HfZrTa2Si2 in I4mm / HSE06 / elastic stiffness coefficient c33 359.2 GPa / elastic stiffness coefficient c44 98.56 GPa / Poisson's ratio (Voigt–Reuss–Hill average) 0.296
CuPdHfSi2 in I-4m2 / HSE06 / elastic stiffness coefficient c33 275.3 GPa / elastic stiffness coefficient c44 89.86 GPa / Poisson's ratio (Voigt–Reuss–Hill average) 0.308 / longitudinal wave velocity of the polycrystalline aggregate 5.426 km s⁻¹ / transverse acoustic velocity vT in polycrystalline form 2.856 km s⁻¹ / θD from the mean sound velocity 386.7 K
Nb2Ni3Co in R-3m / PBEsol / elastic stiffness coefficient c33 410.9 GPa / elastic stiffness coefficient c44 109.7 GPa / Poisson's ratio (Voigt–Reuss–Hill average) 0.309 / longitudinal wave velocity of the polycrystalline aggregate 6.392 km s⁻¹ / transverse acoustic velocity vT in polycrystalline form 3.362 km s⁻¹ / θD from the mean sound velocity 482.9 K
ZrHfSe2Te2 in P-3m1 / rVV10 / elastic stiffness coefficient c33 43.96 GPa / elastic stiffness coefficient c44 12.15 GPa / Poisson's ratio (Voigt–Reuss–Hill average) 0.238
Ti3S2Se4 in P-3m1 / HSE06+D3(BJ) / elastic stiffness coefficient c33 65.89 GPa / elastic stiffness coefficient c44 25.32 GPa / Poisson's ratio (Voigt–Reuss–Hill average) 0.186
Bi2Ti2ZrSc in I4mm / HSE06 / elastic stiffness coefficient c33 169.9 GPa / elastic stiffness coefficient c44 54.66 GPa / Poisson's ratio (Voigt–Reuss–Hill average) 0.277 / longitudinal wave velocity of the polycrystalline aggregate 4.584 km s⁻¹ / transverse acoustic velocity vT in polycrystalline form 2.547 km s⁻¹ / θD from the mean sound velocity 303.2 K
WPt2SSe5 in P3m1 / rVV10 / elastic stiffness coefficient c33 37.55 GPa / elastic stiffness coefficient c44 18.57 GPa / Poisson's ratio (Voigt–Reuss–Hill average) 0.261
YFe2Si2 in I4/mmm / PBEsol / elastic stiffness coefficient c33 228.3 GPa / elastic stiffness coefficient c44 94.53 GPa / Poisson's ratio (Voigt–Reuss–Hill average) 0.263 / longitudinal wave velocity of the polycrystalline aggregate 6.775 km s⁻¹ / transverse acoustic velocity vT in polycrystalline form 3.842 km s⁻¹ / θD from the mean sound velocity 521.7 K
AlInHfY in P4mm / PBEsol / elastic stiffness coefficient c33 127.9 GPa / elastic stiffness coefficient c44 73.07 GPa / Poisson's ratio (Voigt–Reuss–Hill average) 0.271 / longitudinal wave velocity of the polycrystalline aggregate 4.304 km s⁻¹ / transverse acoustic velocity vT in polycrystalline form 2.412 km s⁻¹ / θD from the mean sound velocity 287.6 K
AlNbTi in P6_3/mmc / PBEsol / elastic stiffness coefficient c33 315.8 GPa / elastic stiffness coefficient c44 66.97 GPa / intraband plasma frequency ωp (isotropic average) 3.285 eV / Drude plasma frequency for light polarized in the basal plane 2.980 eV / unscreened plasma frequency along c 3.822 eV / ρ × λ (directional average) 19.00 10⁻¹⁶ Ω m²
Bi4Sn2ZnHg in I-4 / LDA / elastic stiffness coefficient c33 56.60 GPa / elastic stiffness coefficient c44 21.13 GPa / Poisson's ratio (Voigt–Reuss–Hill average) 0.333 / longitudinal wave velocity of the polycrystalline aggregate 2.807 km s⁻¹ / transverse acoustic velocity vT in polycrystalline form 1.404 km s⁻¹ / θD from the mean sound velocity 144.0 K
W2BiKO8 in I-4 / PBEsol / elastic stiffness coefficient c33 102.2 GPa / elastic stiffness coefficient c44 25.51 GPa / Poisson's ratio (Voigt–Reuss–Hill average) 0.347 / longitudinal wave velocity of the polycrystalline aggregate 3.870 km s⁻¹ / transverse acoustic velocity vT in polycrystalline form 1.873 km s⁻¹ / θD from the mean sound velocity 259.6 K
La3O4Br in P4/mmm / SG4 / elastic stiffness coefficient c33 67.07 GPa / elastic stiffness coefficient c44 4.23 GPa / Poisson's ratio (Voigt–Reuss–Hill average) 0.334
Sc2CH2 in P-3m1 / HSE06+D3(BJ) / elastic stiffness coefficient c33 237.0 GPa / elastic stiffness coefficient c44 94.42 GPa / Poisson's ratio (Voigt–Reuss–Hill average) 0.197 / longitudinal wave velocity of the polycrystalline aggregate 8.946 km s⁻¹ / transverse acoustic velocity vT in polycrystalline form 5.495 km s⁻¹ / θD from the mean sound velocity 829.4 K
PtMn3N in P-4m2 / PBEsol / elastic stiffness coefficient c33 341.8 GPa / elastic stiffness coefficient c44 95.61 GPa / max. atomic spin moment ms 2.569 μB / Poisson's ratio (Voigt–Reuss–Hill average) 0.255 / longitudinal wave velocity of the polycrystalline aggregate 5.399 km s⁻¹ / transverse acoustic velocity vT in polycrystalline form 3.096 km s⁻¹
ScY2ZnC in P4/mmm / HSE06 / elastic stiffness coefficient c33 195.4 GPa / elastic stiffness coefficient c44 62.00 GPa / Poisson's ratio (Voigt–Reuss–Hill average) 0.190 / longitudinal wave velocity of the polycrystalline aggregate 6.058 km s⁻¹ / transverse acoustic velocity vT in polycrystalline form 3.748 km s⁻¹ / θD from the mean sound velocity 441.6 K
Pb2AgLiBr6 in R3 / PBEsol / elastic stiffness coefficient c33 28.91 GPa / elastic stiffness coefficient c44 7.38 GPa / Poisson's ratio (Voigt–Reuss–Hill average) 0.386 / longitudinal wave velocity of the polycrystalline aggregate 2.412 km s⁻¹ / transverse acoustic velocity vT in polycrystalline form 1.039 km s⁻¹ / θD from the mean sound velocity 112.8 K
AgCuLaGe2 in I-4m2 / PBEsol / elastic stiffness coefficient c33 159.5 GPa / elastic stiffness coefficient c44 63.49 GPa / intraband plasma frequency ωp (isotropic average) 4.540 eV / Drude plasma frequency for light polarized in the basal plane 4.538 eV / unscreened plasma frequency along c 4.543 eV / ρ × λ (directional average) 18.07 10⁻¹⁶ Ω m²
Al8Sr3Ba in P3m1 / PBEsol / elastic stiffness coefficient c33 81.42 GPa / elastic stiffness coefficient c44 29.91 GPa / Poisson's ratio (Voigt–Reuss–Hill average) 0.220 / longitudinal wave velocity of the polycrystalline aggregate 5.112 km s⁻¹ / transverse acoustic velocity vT in polycrystalline form 3.065 km s⁻¹ / θD from the mean sound velocity 352.3 K
K2Ca2SbBi in P4mm / HISS+SOC / elastic stiffness coefficient c33 31.51 GPa / elastic stiffness coefficient c44 6.33 GPa / Poisson's ratio (Voigt–Reuss–Hill average) 0.278 / longitudinal wave velocity of the polycrystalline aggregate 3.068 km s⁻¹ / transverse acoustic velocity vT in polycrystalline form 1.701 km s⁻¹ / θD from the mean sound velocity 164.6 K
Co2LaMgP2 in P-3m1 / HSEsol / elastic stiffness coefficient c33 242.8 GPa / elastic stiffness coefficient c44 86.01 GPa / Poisson's ratio (Voigt–Reuss–Hill average) 0.255 / longitudinal wave velocity of the polycrystalline aggregate 6.206 km s⁻¹ / transverse acoustic velocity vT in polycrystalline form 3.561 km s⁻¹ / θD from the mean sound velocity 477.1 K
AgHf3 in P4/mmm / PBEsol / elastic stiffness coefficient c33 160.4 GPa / elastic stiffness coefficient c44 76.86 GPa / intraband plasma frequency ωp (isotropic average) 3.398 eV / Drude plasma frequency for light polarized in the basal plane 3.645 eV / unscreened plasma frequency along c 2.841 eV / ρ × λ (directional average) 16.07 10⁻¹⁶ Ω m²
Al4Nb2La in I4/mmm / HSE06 / elastic stiffness coefficient c33 197.4 GPa / elastic stiffness coefficient c44 64.22 GPa / Poisson's ratio (Voigt–Reuss–Hill average) 0.235 / longitudinal wave velocity of the polycrystalline aggregate 6.263 km s⁻¹ / transverse acoustic velocity vT in polycrystalline form 3.688 km s⁻¹ / θD from the mean sound velocity 452.9 K
InAl5N6 in P31m / r2SCAN / elastic stiffness coefficient c33 372.6 GPa / elastic stiffness coefficient c44 106.8 GPa / Poisson's ratio (Voigt–Reuss–Hill average) 0.254 / Vickers hardness predicted by an empirical model 17.76 GPa / longitudinal wave velocity of the polycrystalline aggregate 9.266 km s⁻¹ / transverse acoustic velocity vT in polycrystalline form 5.324 km s⁻¹